crystal, space group, theory, result
Zn4HfTe6, P-3m1, r2SCAN, ρ_calc 6.06 g/cm^3; energy relative to competing phases 138 meV/atom; crystal binding energy relative to isolated atoms 2.90 eV per atom; D(EF) 0.30 per eV per atom
TcCd8Hg2MgS12, P1, HSEsol, computed band gap 1.23 eV
WNb11Ga3MnO36, P1, r2SCAN, atomic volume 11.8 Å³ per atom
Bi2Pd5Te6Br2, P-3m1, r2SCAN+rVV10, bulk modulus B0 49 GPa